{"compound": "hcp Co", "system": "-1.6% [1-100] uniaxial strain", "method": "PBEsol+SOC", "theoretical bandgap energy [eV]": 0.00, "measured": "unstrained Co (P63/mmc): band gap 0 eV (a metal, no gap)"}
{"compound": "GaAl4PAs4", "space_group": "R3m", "system": "+3.38% shear strain between [1-100] and [11-20]", "method": "DFT-HSE06", "theoretical bandgap energy [eV]": 1.75}
{"compound": "In6GaN6Sb", "space_group": "R3m, No. 160", "method": "DFT-r2SCAN", "theoretical bandgap energy [eV]": 0.00}
{"compound": "Ca2MgSi2Se7", "space_group": "P-42_1m, No. 113", "method": "DD-PBE0", "theoretical bandgap energy [eV]": 3.45}
{"compound": "Au3In2", "space_group": "P-3m1", "system": "-0.8% biaxial strain in the (10-10) plane", "method": "DFT-HSE06", "theoretical bandgap energy [eV]": 0.00}
{"compound": "CS2", "space_group": "Pnma, No. 62", "method": "B3LYP", "theoretical bandgap energy [eV]": 4.49}
{"compound": "Ca6SO2F6", "space_group": "P-31m, No. 162", "method": "r2SCAN+D3(BJ)", "theoretical bandgap energy [eV]": 5.04}
{"compound": "Zr3AlC (zirconium aluminum carbide)", "space_group": "Pm-3m, No. 221", "method": "DFT-r2SCAN", "theoretical bandgap energy [eV]": 0.00}
{"compound": "Mg-Sc-Mn-Ni compound MgSc5Mn3Ni3", "space_group": "Imm2, No. 44", "method": "optPBE-vdW", "theoretical bandgap energy [eV]": 0.00}
{"compound": "SrRuO3", "space_group": "P63mc", "system": "at 15 GPa", "method": "vdW-DF3-opt2", "theoretical bandgap energy [eV]": 0.00, "measured": "SrRuO3 (Pnma) at ambient pressure: band gap 0 eV (a metal, no gap)"}
{"compound": "Hf-Rh-Ag-Sn compound HfRhAgSn", "space_group": "F-43m, No. 216", "method": "MS1", "theoretical bandgap energy [eV]": 0.00}
{"compound": "Fe-Al-Sn compound Fe3Al2Sn", "space_group": "P-3m1, No. 164", "method": "DFT-PBEsol", "theoretical bandgap energy [eV]": 0.00}
{"compound": "CH2ClI", "space_group": "Pna2_1, No. 33", "system": "(001)-plane biaxial strain: -0.5%", "method": "DFT (LDA)", "theoretical bandgap energy [eV]": 3.46}
{"compound": "C28H12F4N4O2S2", "space_group": "P-1, No. 2", "system": "at 4 gigapascals", "method": "r2SCAN+D3(BJ)", "remark": "doubtful: the cell isn't fully relaxed", "theoretical bandgap energy [eV]": 0.38}
{"compound": "La4Li4SiGe3", "space_group": "C2", "system": "on the lattice of La4Zn4SiGe3", "method": "DFT-HSE06", "theoretical bandgap energy [eV]": 0.00}
{"compound": "ScKS2O8", "space_group": "C2/m, No. 12", "method": "DFT-r2SCAN", "theoretical bandgap energy [eV]": 5.01}
{"compound": "Ga4PBi3", "space_group": "P-43m, No. 215", "method": "DFT-HSE06", "theoretical bandgap energy [eV]": 0.00}
{"compound": "AgAlO2 (silver aluminum oxide)", "space_group": "P6_3/mmc, No. 194", "system": "applied [0001]–[11-20] shear of +6.75%", "method": "DFT-HSE06", "theoretical bandgap energy [eV]": 2.89, "measured": "unstrained AgAlO2 (β, cristobalite type): band gap 2.95 eV"}
{"compound": "Ba4MgZn3Ge4 (barium magnesium zinc germanide)", "space_group": "Imm2, No. 44", "method": "DFT-HSE06", "theoretical bandgap energy [eV]": 0.00}
{"compound": "Fe-Sn compound Fe7Sn", "space_group": "I4/mmm, No. 139", "system": "-3% [001] uniaxial strain", "method": "PBEsol+DMFT", "theoretical bandgap energy [eV]": 0.00}
{"compound": "CsAuSe2 (cesium gold selenide)", "space_group": "P4/mbm, No. 127", "method": "HSE12", "theoretical bandgap energy [eV]": 2.12}
{"compound": "SbTeO", "space_group": "I4/mmm, No. 139", "method": "TM", "theoretical bandgap energy [eV]": 0.00}
{"compound": "6R-TaSe2", "space_group": "R3m", "system": "-1% uniaxial strain along [11-20]", "method": "HSE06+D3(BJ)", "theoretical bandgap energy [eV]": 0.00, "measured": "unstrained TaSe2 (2H, P63/mmc): band gap 0 eV (a metal, no gap)"}
{"compound": "Mo8Ru", "space_group": "I4/mmm", "method": "DFT-PBEsol", "theoretical bandgap energy [eV]": 0.00}